DFT results

RPBE on rescaled r2SCAN geometries gives a substrate-free layer, 2.95 nm thick, parallel to the (110) plane of tungsten disilicide [I4/mmm, tetragonal] (13-layer slab) a DOS at EF of 0.277 states/(eV atom). optB88-vdW//rev-vdW-DF2 predicts that the reaction Mo(HN(CH3)2)(N(CH3)2)3N* → Mo(N(CH3)2)3N* + HN(CH3)2* on Mo/N-terminated β-Mo2N(001) (remark: this method puts whole depositions too far uphill) has a ΔE of reaction with adsorbates at infinite separation of -1.62 eV. r2SCAN+rVV10 predicts that ferroelectric orthorhombic (Pca2_1) ZrO2(001) sandwiched between RhAl(110) electrodes under short-circuit conditions (8 cation planes thick, CsCl-type RhAl strained to fit the film, abrupt single-domain model, polarization counted from cubic fluorite, polarized from bottom to top, with one O moved from the film's outermost layer into the electrode at the top interface, one per 80 Å², neutral cell, planes counted from the interface that the polarization points away from) (remark: not checked against measurements; an electrode reconstructed; the defect may be spread over several sites) has an average cation Bader charge in cation layer 1 of 2.56 e, an average cation Bader charge in cation layer 2 of 2.68 e, an average cation Bader charge in cation layer 3 of 2.68 e, an average cation Bader charge in cation layer 4 of 2.68 e, an average cation Bader charge in cation layer 5 of 2.68 e and an average cation Bader charge in cation layer 6 of 2.68 e. r2SCAN ΔSCF on HSE06 geometries predicts that an Al atom (bonded to 4 O at 1.75 to 1.80 Å; 2.0 Å from the defect's centre; 3.4 Å into the amorphous Al2O3 from the interface) at an O vacancy (charge +2; 1.7 Å into the amorphous Al2O3 from the interface) in a stack of Al2O3 on the cation-terminated In0.5Ga0.5As(001) surface (remark: atoms' shifts narrowly missed their lab check; one small model of the interface; the alloy is an ordered stand-in; the frozen core made Al's shifts 12% off in test molecules) has a defect-induced shift in the Al 2p binding energy of the same atom of 1.47 eV. GGA-PBEsol predicts that perovskite-phase SrTiO3 with 1 indium and 1 niobium co-substituted for titanium in every 8 formula units (minimum-energy configuration among those sampled, fully optimized, P1 symmetry, a ≤ b ≤ c in pseudocubic notation) (remark: not checked against measurements) has a lattice parameter along the a axis of 3.935 Å, a b-axis length of 3.936 Å, a c-axis lattice constant of 3.938 Å, a cell volume per formula unit of 61.00 Å^3, a mean interoctahedral B–X–B bond angle of 165.7 ° and a maximum deviation of the cell angles from 90° of 0.2 °. HISS gives the (Sr_Hf–Li_i) defect complex in baddeleyite-type hafnium oxide (μ_tot(q = 0) = 1 μB, μ_tot(q = -1) = 0 μB, q = -1 in a metastable atomic configuration) (remark: one charge is never the lowest (negative U); the host also self-traps holes; such values missed their lab check) a vertical optical ionization energy, hole to the valence band, initial charge state 0 of 3.21 eV. r2SCAN on HSE06 geometries predicts that the (Ge_La–N_O) defect complex in hexagonal lanthanum oxide [P-3m1, trigonal] (charge +3, spin 1/2, on the O site with 4 La at a mean 2.39 Å, about C1 symmetry, nucleus: La with 7 O at 2.32 to 2.85 Å and 1 N at 2.86 Å, 2.86 Å from the atom with the most spin) has a Voronoi spin population of the atom of 0.004 electrons. rev-vdW-DF2//r2SCAN+rVV10 gives the etch reaction CrF3(s) + Hhfac(g) → CrF2(hfac)(g) + HF(g) of bulk solid CrF3 [R-3c] (remark: only r2SCAN+rVV10 has a lab check's verdict) an energy of the overall reaction per atom removed of 2.37 eV. DD-RSH-CAM + a hydrogenic model with r2SCAN's band mass predicts that a F_Se center in rock salt lead selenide [Fm-3m, cubic] (remark: spin-orbit coupling matters here, and is left out; this method missed its lab check) has an ε(+1/0) − Ev of 0.54 eV and a donor ionization energy (+1/0) of 0.00 eV. DD-PBE0 on HSE06 geometries gives the (Hf_Al–N_O) defect complex in theta-alumina (charge -1, spin 1/2, on the Al site with 6 O at a mean 1.93 Å and the O site with 4 Al at a mean 1.93 Å, about Cs symmetry, nucleus: Al with 4 O at 1.75 to 1.80 Å, 2.98 Å from the atom with the most spin, mean of 2 alike) (remark: the isotropic part lacks core polarization) a ²⁷Al isotropic hyperfine coupling constant of 29.4 MHz and an axial part b of the aluminum-27 hyperfine interaction (A∥ = A_iso + 2b) of 7.77 MHz. r2SCAN on HSE06 geometries gives the (Ca_Al–Ge_Al) defect complex in wurtzite aluminum nitride [P6_3mc, hexagonal] (charge +1, spin 1/2, about C1 symmetry, nucleus: Ca with 5 N at 2.17 to 2.90 Å, part of the defect, 2.21 Å from the atom with the most spin) (remark: the isotropic part lacks core polarization) an isotropic ⁴³Ca hyperfine coupling a of -11.3 MHz and an anisotropic ⁴³Ca hyperfine constant b (A∥ = a + 2b) of -8.44 MHz. DD-r2SCAN predicts that Zr diffusing interstitially in cubic boron arsenide [F-43m, cubic] (path: the lowest for long-range travel, charge 0) (remark: not checked against measurements) has a lowest principal value of the elastic dipole difference, saddle point minus orientation-averaged ground state (positive = expansive) of -3.1 eV, a middle principal value of the elastic dipole difference between the transition state and the orientational average of the ground state, positive for expansion of 4.4 eV and a highest principal value of the activation elastic dipole tensor (saddle point minus orientation-averaged ground state, positive for expansion) of 21.5 eV. LAK ΔSCF on r2SCAN geometries gives an O atom (neighbours Zn at 1.84 Å (which has 3 O), Zn at 1.89 Å (4 O), In at 2.07 Å (5 O); 2.65 Å from the defect) at an O vacancy (charge 0; the missing O was bonded to 3 In and 1 Zn; nearest metals In at 1.8 Å, In at 2.1 Å, Zn at 2.4 Å, In at 2.4 Å and Ga at 2.9 Å) in amorphous oxide with a metal composition of In:Ga:Zn = 3:1:1 (remark: not checked against measurements; a learned potential made the glass) an O 1s core-level binding energy shift relative to the O average in the defect-free film of 0.52 eV. RPBE gives diffusion of the interstitial B along the (112)[1-10] symmetric tilt grain boundary in θ-CuAl2 (remark: not checked against measurements) an energy barrier to migration along [1-10] of 0.94 eV, an energy barrier to migration along [11-1] of 0.80 eV, a lowest-direction migration energy relative to bulk of 0.54 eV and a migration barrier in the easiest direction minus the bulk's, plus the segregation energy of 0.55 eV. r2SCAN+rVV10 gives the etch step *GaBr + Br2(g) → *GaBr-Br + Br (on 1 As), where Br is shared with Ga (Br2 splitting its Br-Br bond; once the site has reacted with 1 Br2) on bare GaAs(110) (1.35 nm² cell) (remark: not checked against measurements; a barrierless path may exist; a higher saddle may lie on the way; a lower path may exist; the molecule first splits at other atoms; the saddle covers only a later part of the step; the saddle covers only part of the step) an Ea (reverse) of 0.24 eV. r2SCAN-D4/SMD//B3LYP-D4 predicts that NH4⁺-assisted Ga–N cleavage by aqueous HF2⁻ in the Ga(OH)2(H2O)-NHGa(OH)2(H2O) model of GaN (pathway via initial coordination of the entering group to the metal, an alternative to the lowest one located, 3 additional explicit waters, preassembled etchant at 1 mol/L) (remark: this method missed its lab check; the metal has fewer neighbors than in many solids, so may react far more easily than its film; the metal may hold too few waters; ωB97M-V's barriers on metals are below measured ones; forms with a further bridge, which can be much lower, were left out) has a Gibbs free energy barrier at 25 °C (largest rise from the reactants or any preceding minimum) of 75.3 kJ mol⁻¹.